Calculated properties

Q: What does r2SCAN give for AlPd2Zr2 in P4/mbm, no. 127?
A: The imaginary dielectric function ε_2 (interband only) at 0.5 eV is 59, the imaginary dielectric function ε_2 (interband only) at 0.75 eV is 33, the imaginary dielectric function ε_2 (interband only) at 1 eV is 38, the imaginary dielectric function ε_2 (interband only) at 1.25 eV is 38, the imaginary dielectric function ε_2 (interband only) at 1.5 eV is 27 and the imaginary dielectric function ε_2 (interband only) at 2 eV is 21.

Q: What does r2SCAN+U give for Fe4CoMgO8 in R3m, no. 160?
A: The J_s is 0.55 T.